DFT results

tetragonal NaLiAsPN₄ in I4̄, (1 0 0) surface, 12.4 Å slab | PBEsol | surface energy per unit area 1.76 J/m²
orthorhombic ordered Cd₀.₈Zn₀.₂Te in Imm2, (1 0 0) surface, 6.9 Å slab | PBEsol (remark: doubtful: it includes the strain energy of another functional's geometry) | surface energy per unit area 0.34 J/m²